| Formula | Case | Method | Remark | Result |
|---|---|---|---|---|
| bare Ru(0001) | reaction [C3H7O]* + Hf(NMe2)4 → NMe2* + [C3H7O]Hf(NMe2)3 (Hf(NMe2)4 = tetrakis(dimethylamido)hafnium) at a full inhibitor layer of isopropanol (bound by iPrOH → C3H7O* + ½ H2; 3.8 per nm²), 1.57 nm² cell | rev-vdW-DF2//r²SCAN+rVV10 | not checked against measurements | energy of the adsorbed products relative to the separated reactants -0.49 eV |
| dissociation of adsorbed CH$_{3}$N into adsorbed CH$_{2}$N and H on Mo(111) | - | rev-vdW-DF2 | not checked against measurements | energy of reaction with all species adsorbed separately -0.24 eV |